Q: What does harmonic transition-state theory on rev-vdW-DF2 give for the reaction Ru(CH2CHCHCH2)(PhEt)* → Ru(CH2CHCHCH)(PhEt)* + H* on Ru(0001) precovered with 7.5 H per nm² (1.59 nm² cell, PhEt: ethylbenzene) (remark: this method missed its lab check on clean surfaces' barriers; the barrier may be far too high, as the path may not begin at the reactant's lowest pose; may be too fast, as any rise to the separated fragments isn't counted)?
A: The log₁₀ of the forward rate constant k$_f$ (s⁻¹) at 200 °C is 5.9, the log₁₀ of the forward rate constant k$_f$ (s⁻¹) at 300 °C is 7.1, the log₁₀ of the forward rate constant k$_f$ (s⁻¹) at 400 °C is 7.9 and the log10 of the unblocked reaction probability per gas-surface encounter at 300 °C (no blocking by the layer) is 0.0.

Task: estimate the harmonic transition-state theory on optB88-vdW//rev-vdW-DF2 result for the reaction MoHCp(CO)* → MoH(Cp)* + CO* on Mo(110) (remark: the same calculation in rev-vdW-DF2 missed its lab check on barriers; only an estimate, as no saddle converged; further bonds break past the saddle).
Answer: log₁₀ of the forward rate constant k$_f$ (s⁻¹) at 200 °C 3.9, log₁₀ of the forward rate constant k$_f$ (s⁻¹) at 300 °C 5.6, log₁₀ of the forward rate constant k$_f$ (s⁻¹) at 400 °C 6.7 and log10 of the backward rate constant in site⁻¹ s⁻¹ at 300 °C and unit coverages 10.4